compound	symmetry	functional	remark	result
Ni₃PtFe₂Cr₄	P4mm	DFT (PBEsol)	doubtful	crystal density 10.13 g cm⁻³; mean nearest-neighbor separation 2.422 angstrom; lattice parameter a 2.937 angstrom; c-axis length 13.13 angstrom; mean first-shell distance ⟨R⟩ for the Cr site 2.568 angstrom
BiSr₂CsO₅	Immm	hybrid DFT (HSE06)	-	crystal density 6.258 g cm⁻³; mean nearest-neighbor separation 2.302 angstrom; lattice parameter a 4.271 angstrom; b lattice parameter 6.458 angstrom; c-axis length 11.49 angstrom; average Cs-site bond length (10 nearest neighbors) 3.233 angstrom